B3PW91 run on trigonal KMgSbCl₆ (space group P312, No. 149) finished: calculated min. direct gap = 4.773 eV
TASK run on tetragonal In₄NPAs₂ (space group I4̄, No. 82) finished: directionally averaged hole effective mass (harmonic mean) = 0.081 mₑ
r2SCAN meta-GGA run on rhombohedral VRuCoSi₃ (space group R3m, No. 160), under 6 GPa finished: near-Fermi-level density of states (DOS, window half-width ≈ 0.2 eV) = 0.587 states/eV per atom
PET-OMAD-S (machine-learned potential) run on tetragonal ZrHfAg (space group P4/nmm, No. 129) finished: Hill-averaged shear modulus GH = 25.35 GPa, Hill Young's modulus EH = 69.76 GPa, C11 = 129.5 GPa, C12 = 55.41 GPa, C13 = 94.12 GPa, C33 = 108.6 GPa
DFT (PBEsol) run on monoclinic Cs₂PbBr₄ (space group C2/m, No. 12), (010) biaxial strain, ε = +1% finished: V/N = 39.0 A^3/atom
HSE03 run on orthorhombic Bi₄Se₃O₄ (space group Amm2, No. 38) finished: calculated min. direct gap = 1.439 eV
DFT-LDA run on cubic NbPtGa (space group F4̄3m, No. 216) finished: V/N = 17.5 A^3/atom
r2SCAN meta-GGA run on monoclinic CsRbAl₂S₄ (space group C2, No. 5), -3% [010] uniaxial strain finished: E(ε) − E(0) = 1.773 meV/atom, uniaxial stress (+ tensile, − compressive) = -0.631 GPa
DFT (PBEsol) run on orthorhombic HfRhPdCu (space group Pmmm, No. 47) finished: K0 = 203 GPa
AM05 run on tetragonal KGaTe₂ (space group I4̄2d, No. 122) finished: formation energy from the elements = -0.68 eV per atom
r2SCAN+rVV10 run on ZnB2GeO6 (space group R-3) finished: V/N = 8.7 A^3/atom
HSE06 hybrid DFT run on tetragonal Nb₄Co₃Ir (space group I4/mmm, No. 139), -3% [110] uniaxial strain finished: calculated energy gap = 0.00 eV
DFT (PBEsol) run on orthorhombic Ti₂AgB₂ (space group Cmmm, No. 65) finished: elastic Debye temperature θD = 596.4 K
PBEsol+D3 run on trigonal Mg₂Ga₂S₃Te₂ (space group P3̄m1, No. 164), at the lattice parameters of Mg₂Al₂S₃Te₂ finished: calculated min. direct gap = 1.958 eV
r2SCAN meta-GGA run on BaAgGa3 (space group I4mm), +2.4% biaxial strain in the (001) plane finished: lowest zone-center optical phonon frequency (negative if imaginary) = 60.29 cm-1
mTASK run on monoclinic Cu₅In (space group C2/m, No. 12) finished: near-Fermi-level density of states (DOS, window half-width ≈ 0.2 eV) = 0.273 states/eV per atom
PBEsol+SOC run on cubic Rb₂PoCl₆ (space group Fm3̄m, No. 225) finished: CBM effective mass = 1.26 mₑ
HSE06 hybrid DFT run on black orthorhombic cesium lead iodide, (001) biaxial strain, ε = +1% finished: calculated min. direct gap = 3.291 eV, E(ε) − E(0) = 0.485 meV/atom, mean in-plane stress σ∥ (positive = tensile) = 0.165 GPa
PET-MAD-S 1.6 (machine-learned potential) run on cubic LiTaIrAl (space group F4̄3m, No. 216) finished: Hill-averaged shear modulus GH = 93.19 GPa, Hill Young's modulus EH = 239.5 GPa, C11 = 258.9 GPa, C12 = 149.1 GPa, C44 = 132.9 GPa, νH = 0.285
HISS run on cubic CdPtIn (space group F4̄3m, No. 216) finished: calculated energy gap = 0.00 eV
MACE-MPA-0 (machine-learned potential) run on tetragonal Ti₃Rh₂Ag (space group P4/mmm, No. 123) finished: Hill-averaged shear modulus GH = 37.29 GPa, Hill Young's modulus EH = 103.4 GPa, C11 = 177.9 GPa, C12 = 117.5 GPa, C13 = 149.5 GPa, C33 = 203.5 GPa
r2SCAN+SOC run on monoclinic La₂Ag₃Ga (space group Cm, No. 8) finished: V/N = 24.0 A^3/atom
r2SCAN meta-GGA run on YRhH6 (space group R-3m) finished: directionally averaged hole effective mass (harmonic mean) = 0.266 mₑ
revTPSS run on cubic Ca₂PdAu (space group Fm3̄m, No. 225) finished: V/N = 22.3 A^3/atom
revTPSS run on tetragonal RbAgS (space group P4/nmm, No. 129) (remark: doubtful) finished: directionally averaged hole effective mass (harmonic mean) = 0.913 mₑ
BEEF-vdW run on HfSn2Te6 (space group P-3m1), +1% biaxial strain in the (0001) plane finished: calculated energy gap = 0.00 eV
DFT (PBEsol) run on monoclinic Cs₅K₃S₂Se₂ (space group Cm, No. 8), +2.4% strain along [100], no Poisson relaxation finished: low-frequency dielectric constant = 7.4
HSE06 hybrid DFT run on trigonal CdSnTeO₆ (space group P312, No. 149), at the lattice parameters of CdGeTeO₆ finished: lowest zone-center optical phonon frequency (negative if imaginary) = 106.4 cm-1
PET-OMAD-S (machine-learned potential) run on monoclinic Cd₃ZnSe₃Te (space group Cm, No. 8), under 1.5 GPa finished: V/N = 27.3 A^3/atom
r2SCAN meta-GGA run on Rb2CaMgAs2 (space group P-4m2), on the lattice of Rb2CaMgSb2 (remark: without LO-TO splitting) finished: maximum zone-center phonon frequency (no LO-TO splitting) = 220 cm-1
DFT (PBEsol) run on AlB2N2P (space group I-4m2), at 20 GPa finished: V/N = 8.6 A^3/atom
CHGNet 0.3.0 (machine-learned potential) run on orthorhombic Ge₂ZrTiO₈ (space group Imm2, No. 44) finished: V/N = 10.9 A^3/atom